Calculated properties

At the DFT-r2SCAN level, paired Ge-on-Y and Y-on-Ge antisites in CrB-type YGe (Cmcm) (charge: 0) shows an energy cost of swapping two nearby atoms of 4.66 eV.

At the DFT-r2SCAN level, paired Si-on-Ti and Ti-on-Si antisites in Ti₅Si₄ (Pnma) (charge: 0) shows an energy cost of swapping two nearby atoms of 3.77 eV.

At the DFT-r2SCAN level, paired As-on-Ta and Ta-on-As antisites in tantalum arsenide (TaAs) (I4₁md) (charge: 0) shows an energy cost of swapping two nearby atoms of 6.01 eV.